formula; symmetry; case; method; remark; lattice thermal conductivity at 200 K [W/(m K)]; lattice thermal conductivity at 400 K [W/(m K)]; lattice thermal conductivity at 600 K [W/(m K)]
alpha-Al2O3; R-3c; interstitial Co, charge +1, 2 unpaired electrons, no free-carrier scattering, 1e20 defects/cm³, averaged over directions; PBEsol (partly with r2SCAN force constants) + T-matrix and Boltzmann transport; "the same calculation in r2SCAN missed its lab check on dopants that give free carriers; the defect's scattering is probably a little low; leaves out scattering by the defect's spin or reorientation"; 46.4; 20.7; 14.0
beta-trisilicon tetranitride; -; B_Si, charge state 0, 1 unpaired electron, defect density 1e20 cm⁻³, isotropic average; HSE06 (partly with r2SCAN force constants) + T-matrix and Boltzmann transport; "the same calculation in r2SCAN missed its lab check; leaves out scattering by the defect's spin or reorientation; this method makes the pure crystal's conductivity far too high"; 243; 107; 68.8
MgO; Fm-3m; Pd on Mg's site, charge +2, no free-carrier scattering, 1e20 defects/cm³; HSE06 (partly with r2SCAN force constants) + T-matrix and Boltzmann transport; "the same calculation in r2SCAN missed its lab check on dopants that give free carriers; the defect's scattering is probably a little low"; 59.2; 31.5; 21.0
boron nitride; F4̄3m; Zr_B, 1 × 10²⁰ cm⁻³ neutral defects, each with 1 unpaired spin; r2SCAN + T-matrix and Boltzmann transport; "this method missed its lab check; leaves out scattering by the defect's spin or reorientation; the force constants are rough"; 285; 234; 211
wurtzite gallium(III) nitride; -; Ni_Ga, q = -1, S = 2/2, n_def = 1×10²⁰ cm⁻³, without phonon–carrier scattering, orientational average; r2SCAN + T-matrix and Boltzmann transport; "this method missed its lab check on dopants that give free carriers; the defect's scattering is probably a little low; leaves out scattering by the defect's spin or reorientation"; 185; 104; 74.5
cubic BAs; F-43m; Hf on B's site, charge -1, Hf relaxed off the site, like an interstitial beside a vacancy, no free-carrier scattering, 1e20 defects/cm³; HSE06 (partly with r2SCAN force constants) + T-matrix and Boltzmann transport; "the same calculation in r2SCAN missed its lab check on dopants that give free carriers; may not be converged in the phonon mesh; rough, as its electronic state depends on the k-points; rough, as a distortion around the defect is nearly unstable"; 63.1; 45.5; 38.8
bixbyite indium sesquioxide; Ia3̄; P_O, defect charge +3, off-center P resembling an interstitial next to a vacancy, scattering by free carriers excluded, 1e20 defects per cm³; r2SCAN + T-matrix and Boltzmann transport; "this method missed its lab check on dopants that give free carriers; the defect's scattering is probably a little low"; 10.4; 6.11; 4.59